[LAK on r2SCAN geometries] amorphous Ga-Zn-O with Ga:Zn = 1:1, defect-free (remark: such values missed their lab check; a learned potential made the glass): mean size of the quadrupole coupling C_Q of ¹⁷O (mean over 8 quenched samples) = 3.96 MHz, mean size of the quadrupole coupling C_Q of ¹⁷O (lowest of 8 quenched samples) = 3.82 MHz, mean size of the quadrupole coupling C_Q of ¹⁷O (highest of 8 quenched samples) = 4.07 MHz, scatter (1σ) of the mean size of the quadrupole coupling C_Q of ¹⁷O (over 8 quenched samples) = 0.08 MHz, mean size of the quadrupole coupling C_Q of ⁶⁷Zn (mean over 8 quenched samples) = 22.2 MHz, mean size of the quadrupole coupling C_Q of ⁶⁷Zn (lowest of 8 quenched samples) = 20.3 MHz
[HSE06 (relaxed in HSE06)] H_i in a-In-Ga-Zn-O (In:Ga:Zn = 1:3:2), 168-atom sample no. 3 (remark: a learned potential made the glass; the activation energy is too high, to judge by measurements): long-range migration barrier from the deepest site (charge +1) = 1.60 eV
[r2SCAN+rVV10] W(110) slab with a p(2×1) array of O adatoms in threefold-coordinated hollows (½ monolayer), Cl atom (bonded to 3 W of the surface) of reacted SiMe3Cl (split into C3H9Si (on O) and Cl (on W)), coverage 0.88 per nm² (remark: other products may be lower): shortest bond length Cl-W (to the surface) = 2.48 Å, longest bond length Cl-W (to the surface) = 2.71 Å, height above the adsorbate-free surface's top heavy atom = 0.8 Å
[r2SCAN+rVV10] Ru(0001) + 1/4 ML O (hcp hollows, 2×2), band of the rock of CH3 bonded to Ru (the higher in wavenumber of 2 such; one mode per cell) at the reacting site after the step InMe3 → InMe2* + Me*, 1.0 nm² cell (remark: not checked against measurements; the product may have lower forms): infrared intensity (per cell, field normal to the surface) = 0.0 km/mol
[HSE06 on r2SCAN+rVV10 geometries] layered hexagonal AlN co-doped with 4.17 cat% B and 4.17 cat% La, held flat, stress-free, one quasi-random Al44B2La2N48 cell (remark: this method missed its lab check): calculated band gap (counting any defect levels) = 3.70 eV
[PBEsol on HSE06+D3(BJ) geometries] monolayer MoS2 capped with amorphous SiO2, S vacancy (charge -1; spin moment 1 μB; 1.5 Å into the monolayer MoS2 from the interface; nearest its centre are S at 0.7 Å, Mo at 2.2 Å and Mo at 2.4 Å) in a stack (remark: atoms' shifts narrowly missed their lab check; one small model of the interface; includes a wider rearrangement of the stack; atoms move off their sites): initial-state S 2p binding-energy shift caused by the defect (one atom 3.1 Å from the defect's centre) = -0.17 eV, initial-state Mo 3d binding-energy shift caused by the defect (one atom 3.4 Å from the defect's centre) = -0.25 eV, initial-state S 2p binding-energy shift caused by the defect (one atom 3.4 Å from the defect's centre) = -0.20 eV, initial-state S 2p binding-energy shift caused by the defect (one atom 3.7 Å from the defect's centre) = -0.20 eV, initial-state S 2p binding-energy shift caused by the defect (one atom 3.8 Å from the defect's centre) = -0.15 eV, initial-state S 2p binding-energy shift caused by the defect (one atom 4.0 Å from the defect's centre) = -0.34 eV
[optB88-vdW//rev-vdW-DF2] AlH(CH3)* dissociating to AlH* + CH3* on Al/Cu-terminated η2 CuAl(001) in the b < c < a axis convention (remark: this method puts whole depositions too far uphill): reaction energy (each species adsorbed separately) = -0.01 eV
[r2SCAN] amorphous In-Ga-O with In:Ga = 1:5, O vacancy with one H 3.1 Å away (charge 0; as a hydroxyl; the missing O was bonded to 1 In and 2 Ga; the metals nearest to the vacant site are Ga at 1.5 Å, Ga at 1.5 Å, Ga at 3.0 Å, In at 3.0 Å and In at 3.4 Å) (remark: not checked against measurements; a learned potential made the glass; this form is never the stable one in HSE06): standard deviation of the whole ESR pattern from In, Ga and H hyperfine splittings = 152.8 mT, standard deviation of the whole ESR pattern from In, Ga and H hyperfine splittings (without the nucleus that adds most) = 29.4 mT, participation ratio of the spin (as a share of a cell of about 180 atoms) = 0.021
[HSE06 on r2SCAN geometries] amorphous Ga-Zn-O with Ga:Zn = 5:1, O atom (bonded to 3 Ga at 1.84 to 1.97 Å), defect-free, quenched sample 7 (remark: such values missed their lab check; a learned potential made the glass): quadrupole coupling C_Q of ¹⁷O = 6.20 MHz
[r2SCAN on HSE06 geometries] monoclinic HfO2, aluminum incorporated on the hafnium sublattice paired with lanthanum incorporated on the hafnium sublattice, charge -1, spin 1/2, about C1 symmetry, nucleus: O with 1 O at 2.11 Å and 3 Hf at 2.12 to 2.15 Å, 2.11 Å from the atom with the most spin (remark: this charge is never the stable one): quadrupole coupling eQVzz/h of ¹⁷O = -6.19 MHz, net spin on the atom (in its Voronoi cell) = 0.464 electrons
[LAK on r2SCAN geometries] amorphous In-Ga-O with In:Ga = 1:2, O atom (of those within 4 Å) whose 1s level changes most at an O vacancy (charge 0) (remark: such values missed their lab check; a learned potential made the glass; some sites may ionize in a larger cell; some sites include a lasting rearrangement of the glass): size of the quadrupole coupling C_Q of ¹⁷O (mean over the 3 sites where it's bonded to 2 In and 2 Ga) = 2.37 MHz, size of the quadrupole coupling C_Q of ¹⁷O (mean over the 14 sites where it's bonded to 1 In and 2 Ga) = 4.69 MHz
[HSE06] In on Se's site in free-standing monolayer 1T-PtSe2 (remark: such sites, shapes and spins missed their lab check): net spin moment (charge +1) = 0.0 μB, distance from the In atom to its nearest neighbour, Pt (charge +1) = 3.30 Å, Bader charge of the In atom (charge +1) = 0.61 e, net spin moment (charge 0) = 3 μB, distance from the In atom to its nearest neighbour, Pt (charge 0) = 2.79 Å, Bader charge of the In atom (charge 0) = 0.70 e
[harmonic transition-state theory on r2SCAN+rVV10//rev-vdW-DF2] the reaction Ir(EtCp)(cod)* → Ir(cyclo[CH2CH2CHCHCH2CHCHCH])(EtCp)* + H* on Ir(100), cod: 1,5-cyclooctadiene (remark: the same calculation in rev-vdW-DF2 missed its lab check on barriers; an adsorbate's ring lies on the surface, and has nearly left its metal): log10 of the backward rate constant in s⁻¹ (300 °C, per site at unit coverages) = -21.1
[HSE06] Si on Ga's site with added H near the interface of Al2O3 on Al0.25Ga0.75N(0001), 3.4 Å into the Al0.25Ga0.75N from interface 1, the Ga face, (0001), of Al0.25Ga0.75N against Al2O3 (remark: one site in one model; the passivant doesn't stay bonded at the defect; not checked against measurements): passivation reaction energy (negative if exothermic) exchanging atoms with H2 molecules (Fermi level at mid-gap of Al0.25Ga0.75N) = 1.12 eV
[B2GP-PLYP-D3(BJ)//ωB97X-D3(BJ)] gas-phase dissociative ionization e⁻ + SbCl3(SMe2) → SbCl3 + Me2S⁺ + 2 e⁻ (remark: not checked against measurements): thermochemical threshold energy at 0 K = 8.97 eV
[r2SCAN ΔSCF] amorphous oxide with a metal composition of In:Ga:Zn = 3:2:1, In atom (with a share of the trapped electrons; neighbours O at 2.10, 2.16 and 2.29 Å; nearest metal In at 2.99 Å; 2.49 Å from the defect) at interstitial H (charge -1; as a hydroxyl; nearest metals In at 2.5 Å, In at 2.6 Å, Ga at 2.6 Å, In at 2.6 Å and In at 2.8 Å) (remark: not checked against measurements; a learned potential made the glass; it may ionize in a larger cell; metals trap two of the electrons, and in HSE06 such forms are almost never as stable as charge +1; without the cell's charged background, about 0.2 eV higher per unit of positive charge): core-level In 3d binding-energy shift (relative to its element's mean in the defect-free film) = -0.36 eV
[ωB97X-D3(BJ)] proton-transfer transition state of the gas-phase ligand exchange Ta(CH3)3Cl2 + CH3C(O)OH → Ta(CH3C(O)O)(CH3)3Cl + HCl, singlet path: magnitude of the imaginary frequency = 123 cm-1, total Hirshfeld charge on the first reactant's atoms = -0.02 e
[HSE06 on r2SCAN geometries] amorphous In-Ga-Zn oxide (In:Ga:Zn = 2:1:1), O atom (bonded to 1 In, 1 Ga and 2 Zn; 3.59 Å from the defect) at an O vacancy (charge 0; the missing O was bonded to 1 In and 2 Ga; nearest metals Ga at 1.1 Å, Ga at 1.7 Å, In at 2.6 Å, In at 3.0 Å and Zn at 3.3 Å) (remark: such values missed their lab check; a learned potential made the glass): quadrupole coupling C_Q of ¹⁷O = 3.93 MHz
[TASK on r2SCAN geometries] C-doped GaP (F-43m, 6.25% of Ga sites substituted, 1.5×10²¹ cm⁻³), periodic array of neutral dopants, at the undoped r2SCAN lattice, no spin-orbit coupling (remark: not checked against measurements): share of the conduction band edge on C = 7.0 %, spin splitting of the conduction band edge (minority minus majority) = 0.089 eV
[G0W0@ωB97X-D3(BJ)//ωB97X-D3(BJ)] gaseous Ru(Me-amd)(CO)2, name: dicarbonyl(N,N'-dimethylacetamidinato)ruthenium (remark: not checked against measurements): binding energy of occupied level 25 (counted from the highest, with levels of like energy grouped) = 29.1 eV, binding energy of occupied level 26 (counted from the highest, with levels of like energy grouped) = 34.1 eV
[ωB97M-V/C-PCM//B3LYP-D4] oxidation by aqueous H2O2 of the Si–Si bond in silicon modeled as a Si(SiH3)F2–SiH3 cluster, 2 further explicit waters, etchant at 1 mol/L, multistep oxidation (remark: this method missed its lab check): Gibbs energy of the reactant complex relative to the separated reactants (25 °C) = 19.6 kJ/mol, Gibbs energy of the intermediate relative to the separated reactants (adduct, 25 °C) = 54.8 kJ/mol, Gibbs energy of the second transition state relative to the separated reactants (Si-O forms, Si-Si breaks, O-O breaks and 2 H transfers, 25 °C) = 81.5 kJ/mol, Gibbs energy of the product complex relative to the separated reactants (25 °C) = -533.3 kJ/mol
[optB88-vdW//rev-vdW-DF2] CHC adsorbed on the (10-11) facet of Ni2Al3 with Al as the terminating layer (remark: the same calculation in rev-vdW-DF2 missed its lab check): formation energy (against CH4(g) and H2(g)) = 2.59 eV
[optB88-vdW//rev-vdW-DF2] reaction Co(iPr-dad)2* → Co(iPr-dad)* + iPr-dad* on Co/Si-terminated CoSi2(110), iPr-dad: 1,4-diisopropyl-1,4-diazabutadiene (remark: this method puts whole depositions too far uphill): reaction energy (each species adsorbed separately) = -3.66 eV
[harmonic transition-state theory on RPBE//rev-vdW-DF2] reaction SiH3CH3* → CH3* + SiH3* on Ni/Si-terminated NiSi(111) precovered with 1.9 Me-amd per nm², 1.54 nm² cell, Me-amd: N,N'-dimethylacetamidinate (remark: the barrier may be too high, as the path starts above the reactants' lowest state; the layer rearranges into a higher form than its reference, and a lower one may exist; the search may have missed a lower arrangement of the layer; only an estimate, as no saddle converged): log10 of the reaction probability per collision from the gas (300 °C, if the layer doesn't block it) = -20.3
[rev-vdW-DF2] the reaction SiH2Cl2* → SiHCl2* + H* on Si-terminated IrSi(011) (axes b < a < c) precovered with 7.6 Si per nm², 1.57 nm² cell (remark: not checked against measurements; a pose with a barely broken bond is lower; an adsorbed state may be short-lived): reaction energy (each species adsorbed separately) = -0.95 eV
[binary-encounter-Bethe (BEB) theory on G0W0 levels//ωB97X-D3(BJ)] gaseous Bi(OMe), name: methoxobismuth (remark: not checked against measurements): electron-impact ionization rate coefficient (Maxwellian electrons, kT = 2 eV) = 7.6e-16 m³/s, electron-impact ionization rate coefficient (Maxwellian electrons, kT = 3 eV) = 4.3e-15 m³/s, electron-impact ionization rate coefficient (Maxwellian electrons, kT = 5 eV) = 2.1e-14 m³/s, electron-impact ionization rate coefficient (Maxwellian electrons, kT = 10 eV) = 8.6e-14 m³/s
[r2SCAN on r2SCAN+rVV10 geometries] bare θ-TaN(0001), ending in Ta, C atom (in C5HF6O2; bonded to 3 F and C; one of 2 alike) of reacted hexafluoroacetylacetone (enol) (split into C5HF6O2 (on Ta) and H (on Ta)), coverage 1.12 per nm² (remark: the surface is metastable, as it has a lower form; other products may be lower): Bader charge of C (ground state) = 1.84 e, Bader charge of C (with the core hole, counting its charge) = 0.81 e, adsorbate's gain of Bader electrons with the core hole (which overstates the charge transfer) = 0.63
[r2SCAN on HSE06 geometries] beta-SiC, copper incorporated on the silicon sublattice, 3C polytype, charge 0, spin 3/2, about Td symmetry, nucleus: C with 3 Si at 1.86 Å and 1 Cu at 2.01 Å, 2.01 Å from the atom with the most spin, mean of 4 alike: net spin on the atom (in its Voronoi cell) = 0.382 electrons
[HSE06] cubic BN, silicon incorporated on the boron sublattice paired with a missing boron atom, charge +1, spin 3/2, about Cs symmetry, nucleus: N with 3 B at 1.53 Å, with the most spin: principal ¹⁴N hyperfine value (smallest in size) = 4.09 MHz, principal ¹⁴N hyperfine value (middle in size) = 4.19 MHz, principal ¹⁴N hyperfine value (largest in size) = 41.0 MHz, core-polarization part of the isotropic ¹⁴N hyperfine coupling = -12.4 MHz
[HSE06] Ga vacancy near the interface of SiO2 on polar Al0.25Ga0.75N, 1.2 Å into the Al0.25Ga0.75N from interface 2, the N face, (000-1), of Al0.25Ga0.75N against SiO2, at a site bonded to 4 N (remark: one site in one model; this method missed its lab check): isotropic N-14 hyperfine coupling of the atom with the most spin (charge state +2) = 22.8 MHz
[DD-r2SCAN] wurtzite AlN, boron incorporated on the aluminum sublattice paired with yttrium incorporated on the aluminum sublattice, in its lowest form at each charge (remark: not checked against measurements): transition level above valence band (0/-1) = 6.02 eV, pressure coefficient of the transition level's height above the valence band (0/-1) = 18 meV/GPa, pressure coefficient of the transition level's depth below the conduction band (0/-1) = 26 meV/GPa
[HISS + transition-state theory with r2SCAN prefactors] interstitial H in amorphous In-Zn oxide (In:Zn = 1:1) (remark: a learned potential made the glass; the activation energy is too high, to judge by measurements): standard deviation over samples of the activation energy of the defect's diffusivity (charge +1, 100 to 400 °C) = 0.10 eV